According to PBEsol, N diffusion along the Σ7 (21-30)[0001] symmetric tilt grain boundary in hcp Ru (remark: the same calculation in r2SCAN missed its lab check) has an activation energy including any defect formation (along [0001]) of 0.63 eV, an activation energy including any defect formation (along [4-510]) of 1.94 eV, an activation energy in the easiest direction minus the bulk's of -0.44 eV and an activation energy in the easiest direction minus the bulk's, plus the segregation energy of -2.18 eV.
At the r2SCAN level, O diffusion along the Σ11 (332)[1-10] symmetric tilt grain boundary in bcc Mo (remark: this method missed its lab check) shows an activation energy including any defect formation (along [1-10]) of 1.91 eV and an activation energy including any defect formation (along [11-3]) of 1.29 eV.